Simulation summary

Q: What does TASK give for an O vacancy adjacent to the Si(001)/SiO$_{2}$ interface in model 2 (depth 0.8 Å in Si (interface 1), site coordinated by 2 Si) (remark: one site in one model; shallow levels aren't counted)?
A: The stable charge across the gap of Si is 0.00 e.

Task: estimate the r2SCAN + spin-orbit coupling + Boltzmann transport with a constant relaxation time result for Zr$_{2}$CuS$_{4}$ in Fd-3m, #227 (relaxed using the r2SCAN functional) (remark: the same calculation in r2SCAN missed its lab check on Hall coefficients for a constant mean free path).
Answer: ordinary weak-field Hall coefficient at 295 K (negative if electron-like) -6.47 ×10⁻¹⁰ m³/C

Task: estimate the r2SCAN result for an O atom (bonded to 2 In and 1 Zn; 3.77 Å from the defect) at an O vacancy (charge +2; the missing O was bonded to 1 In, 1 Ga and 1 Zn; nearest metals Ga at 2.1 Å, In at 2.5 Å, Zn at 2.5 Å, In at 3.3 Å and Ga at 3.4 Å) in a-InGaZnO$_{4}$ (low density, 4.75 g/cc) (remark: such values missed their lab check; a learned potential made the glass).
Answer: quadrupole coupling C_Q of ¹⁷O 4.73 MHz and field-gradient asymmetry η 0.35

Task: estimate the harmonic transition-state theory on r2SCAN+rVV10//rev-vdW-DF2 result for decomposition of adsorbed CH$_{3}$OH to adsorbed CH$_{3}$ and adsorbed OH on the Ru(10-15) surface (remark: the same calculation in rev-vdW-DF2 missed its lab check on barriers; a lower path, on which other bonds change too, may exist).
Answer: log10 of the forward rate constant in s⁻¹ (200 °C) 1.0, log10 of the forward rate constant in s⁻¹ (300 °C) 3.0, log10 of the forward rate constant in s⁻¹ (400 °C) 4.5, log10 of the backward rate constant in s⁻¹ (300 °C, per site at unit coverages) -10.9 and log10 of the reaction probability per collision from the gas (300 °C) -3.0